Calculated properties

1. ordered Hf$_{0.25}$Zr$_{0.75}$O$_{2}$ (Pmm2, No. 25), N$_{O}$ (site 6 of 6), substituted fraction x = 1/16: HSE06@PBE calculated largest eigenvalue gap in the neighborhood of the Fermi level 3.118 eV, calculated highest occupied to lowest unoccupied eigenvalue gap 1.630 eV, total spin magnetic moment of the cell 1 μB, largest on-site spin moment 0.230 μB
2. BeTiB (P-6m2): r2SCAN meta-GGA density of electronic states g(E) within roughly 0.4 eV on either side of the Fermi level 0.397 states/eV per atom
3. Na$_{3}$PSe$_{4}$ (P-42$_{1}$c, No. 114): DFT (PBE) volume per atom 25.1 Å³/atom
4. periclase (MgO), (1 1 0) surface plane, 7.5 Å thick: HSE06 hybrid DFT valence band maximum below the vacuum level 5.49 eV; vs experiment: MgO (Fm-3m): ionisation energy = 6.7 eV (MIES)
5. ZrTiNO (R3m, No. 160), V$_{Ti}^{0}$, 28-atom supercell: r2SCAN meta-GGA density of electronic states g(E) within roughly 0.4 eV on either side of the Fermi level 0.346 states/eV per atom
6. Ni$_{3}$Al$_{4}$ (C2/m, No. 12): vdW-DF-cx ΔE$_{f}$ -0.38 eV/atom
7. Si$_{2}$GeC (P-4m2, No. 115): DFT (PBEsol) volume per atom 15.0 Å³/atom
8. ordered NiGe$_{0.5}$Si$_{0.5}$ (Pmn2$_{1}$, No. 31), (1 0 0) surface plane, 10.2 Å thick: DFT (PBE) vacuum work function 4.67 eV
9. Sn3SSe5 (Cm), sheet, 1 layer: MACE-MPA-0+D3(BJ) (machine-learned potential) energy of cleavage 0.38 J m⁻²
10. AgGaSeTe (P3m1, No. 156), (11-20) surface plane, 3.8 Å thick: PBE+D3(BJ) valence band maximum below the vacuum level 5.66 eV
11. WMoS$_{3}$Se (R3m, No. 160), W$_{Se}^{0}$, 24-atom supercell: rev-vdW-DF2 total spin magnetic moment of the cell 2.002 μB, largest on-site spin moment 1.195 μB
12. Pb2SnSe2Te (C2/m), Ga substituting for Sn, 1 in 5: r2SCAN meta-GGA cell parameter a 7.677 Å, lattice constant b 13.14 Å, c lattice constant 4.532 Å, ⟨d$_{NN}$⟩ (dopant site, 6-fold coordination) 3.084 Å, change in average atomic volume 0.742 %